First-principles data

When ordered BeTe0.5Se0.5 [I-42d] (elements: Se and Te) is calculated with DFT-HSE06, the ΔE for the lowest-energy Se↔Te site swap is 0.11 eV.